Compound & System & Method & Remark & ΔE_a,app (covered − clean), with gas-phase reference states [eV] \\
\hline
the reaction Ru(Me-amd)2(CO)2* → Ru(CH3NC(CH3)NCH2)(Me-amd)(CO)2* + H* on Ru(10-15) precovered with 1.8 Me-amd per nm² & 1.69 nm² cell, Me-amd: N,N'-dimethylacetamidinate & r²SCAN+rVV10//rev-vdW-DF2 & the same calculation in rev-vdW-DF2 missed its lab check on clean surfaces' barriers; it binds differently on the clean surface & 1.58 \\